Simulation summary

Compound, Symmetry, System, lab value, Functional, Remark, Result
Al2AuPtLa, -, "thin film exposing the (100) face, thickness ≈ 9 Å, indices referred to the ordered cell, Cd substituted for the outermost Al", -, HSEsol, -, theoretical bandgap 0.0 eV
AlAgAu4Mg2, R-3m, -, -, r2SCAN, -, DOS within ~0.2 eV of E_F 0.248 states/eV per atom
SnTiS3Se, -, "neutral S vacancy (VS) (site 4 of 6) in a sheet, 36 atoms/cell", -, r2SCAN+rVV10, -, theoretical electronic gap between occupied and empty levels 0.362 eV
MnAl2, Cmcm, "Zn substituting for Al (next to 6 Al and 6 Mn), 1 in 24", -, PBEsol+DMFT, not the ground state, largest paramagnetic-state d-shell local moment at long times 2.121 Bohr magnetons; largest instantaneous d-shell moment m_inst 2.679 Bohr magnetons
RhCr2, Fd-3m, "Mn replacing Cr (MnCr), substitution level 1/16", -, BLYP, doubtful: it includes the strain energy of another functional's geometry, substitution energy 0.0 eV
Sn3Pt2MgSr2(0 1 0) surface, Cm, 11.1 Å thick film, -, r2SCAN, -, theoretical bandgap 0.0 eV
rock-salt ZrC, Fm-3m, -, "a = 4.696 Å (cubic, 298 K)", r2SCAN, -, lattice constant a 4.712 angstrom
Ni8Sb, I4/mmm, "(001) surface, 3.6 Å film", -, r2SCAN, -, DOS within ~0.2 eV of E_F 1.164 states/eV per atom; degree of spin polarisation around E_F -85.07 %; maximum site-projected spin moment 0.760 Bohr magnetons
In3Ti4Hf2, C2/m, -, -, HSEsol, -, DOS within ~0.2 eV of E_F 0.500 states/eV per atom
MoWS2Te2, P2/m, "nanosheet, 1-layer slab", -, rVV10, -, ΔH_f -0.3 eV per atom
Al2Au2U, Cmme, "neutral antisite Au on the U sublattice (AuU), 30 atoms/cell", -, MS1, not the ground state, DOS within ~0.4 eV of E_F 0.783 states/eV per atom; degree of spin polarisation around E_F 41.58 %; net magnetic moment of the simulation cell (spin only) 14.03 Bohr magnetons; maximum site-projected spin moment 2.544 Bohr magnetons
Mo3WS6Se2, Imm2, "neutral S vacancy (VS) (site 2 of 3), pure-element reservoirs, 24-atom supercell", -, r2SCAN+rVV10, -, defect formation enthalpy ΔH_f 3.4 eV
wurtzite AlAs, -, -, AlAs (F-43m): electron mass = 0.71 m_e (low temperature), TPSS, -, effective mass of electrons 0.30 mₑ
Au5SiSb, P4/mmm, -, -, r2SCAN+SOC, -, DOS within ~0.4 eV of E_F 0.275 states/eV per atom
Nb6MoCr, I4/mmm, -, -, PBEsol, -, incompressibility 200 GPa
Al2NiPt(1 1 0) surface, Fm-3m, 10.5 Å thick film, -, HSE06, doubtful: it includes the strain energy of another functional's geometry, surface formation energy 1.4 J/m^2